When Ca3YTe4 (Cmmm) is calculated with r2SCAN+rVV10, the E_f is -1.82 eV atom⁻¹. When PrAu2Al3 (P6/mmm) is calculated with r²SCAN, the E_f is -0.69 eV atom⁻¹. Measurements on GeSe (Pnma) find a formation enthalpy of -50.3 kJ/mol (298.15 K). We ran HSEsol on α-GeSe and found that its E_f is -0.22 eV atom⁻¹. When Y3S4 (I-43d) is calculated with r²SCAN, the E_f is -2.29 eV atom⁻¹.